Simulation summary

HSE06 gives TiV5Sb2 (space group P-4m2) (remark: without LO-TO splitting) a top zone-centre optical mode of 350 cm^-1. HSE06 gives CdZnSn2O6 (space group R3) (on the lattice of CoZnSn2O6) a computed band gap Eg of 3.5 eV. HSE06 predicts that ScTaN2 (space group P6_3/mmc) has a mean atomic volume of 11 Å³ per atom. PBEsol+DMFT predicts that Pd2Cl5F3 (space group Cm) has a largest lasting magnetic moment of any d shell in the paramagnetic regime of 0.025 Bohr magnetons and a maximum equal-time d-shell moment of 1.096 Bohr magnetons. PBEsol gives Rb2AuLiSe2 (space group C2/m) a static dielectric constant ε0 of 9. PET-MAD-S 1.6+D3(BJ) (machine-learned potential) gives WSTe (space group R3m) (ε_biax = -1% in the (0001) plane) a mean atomic volume of 21 Å³ per atom. LDA predicts that BAlAs2 (space group Pmm2) (ε_biax = -1.5% in the (001) plane) has a ΔE vs. the undeformed cell of 4.566 meV atom⁻¹ and an average in-plane normal stress (+ tensile, − compressive) of -2.822 GPa. r2SCAN+rVV10 gives TiMoN (space group P4/nmm) a mean atomic volume of 12 Å³ per atom. PET-OMAD-S (machine-learned potential) predicts that TiTa2CN2 (space group P-3m1) has an elastic modulus C44 of 192.1 GPa, a Hill-averaged Poisson ratio of 0.290, an isotropic aggregate VP of 6.320 km/s, a transverse acoustic velocity vT in polycrystalline form of 3.436 km/s and a θD from elastic constants of 524.6 K. r²SCAN gives ZrAg2In (space group P2/m) (remark: doubtful) a bulk elastic modulus of 93 GPa. SevenNet-l3i5 (machine-learned potential) gives Rb3BrI2 (space group P-3m1) a formation enthalpy of -1.7 eV atom⁻¹. GW (G₀W₀@r2SCAN) predicts that PbHg3TeSe3 (space group Cm) (cell parameters taken from CdHg3TeSe3) has a computed band gap Eg of 1.4 eV. PET-OMat-S (machine-learned potential) gives HgPbSSe (space group P6_3mc) a formation enthalpy of -0.2 eV atom⁻¹. DSH predicts that lithium aluminum disulfide (space group I-42d) has a computed minimum direct band gap of 5.538 eV. rev-vdW-DF2 gives SnGeO2 (space group P4/nmm) (remark: without LO-TO splitting) a top zone-centre optical mode of 662 cm^-1. HSE06 predicts that Nb3C2 (space group R-3c) has a mean atomic volume of 13 Å³ per atom. r2SCAN+D3(BJ) gives Au2Ga2Se3S (space group Pm) (remark: without LO-TO splitting) a top zone-centre optical mode of 363 cm^-1. rigid-ion Morse (force field) predicts that rock salt strontium oxide (+2.25% strain along the [001] axis, no transverse cell relaxation) has a ΔE vs. the undeformed cell of 4.161 meV atom⁻¹ and a uniaxial tensile stress (negative in compression) of 3.304 GPa. r2SCAN+SOC gives Ag2ZnSiS2TeSe (space group Cm) a mean atomic volume of 24 Å³ per atom. LC-ωPBE gives Ge2Sn3 (space group R3m) (+4.5% biaxial strain in the (0001) plane) a mean atomic volume of 30 Å³ per atom. PBEsol gives B2NP (space group P-4m2) (pressurized to 6 GPa) a lowest optical-branch frequency at the BZ center (negative for an imaginary mode) of 395.3 cm^-1, an average lattice thermal conductivity at 300 K of 168.4 W/(m·K), a lattice thermal conductivity perpendicular to the c axis at 300 K of 167.9 W/(m·K), a κL along the c axis at 300 K of 169.5 W/(m·K) and a lattice thermal conductivity (κxx + κyy + κzz)/3 at 300 K with one isotope per element of 179.4 W/(m·K). r²SCAN predicts that Ta4Nb3 (space group R-3m) has a DOS near EF (about ±0.2 eV) of 1.311 states/eV per atom. WC gives IrGe2 (space group I4/mcm) (remark: doubtful: it includes the strain energy of another functional's geometry) a relative energy vs. the Fm-3m polymorph of 48.03 meV atom⁻¹. RPA@r2SCAN gives WNiSi2 (space group Cm) a formation enthalpy of -0.1 eV atom⁻¹.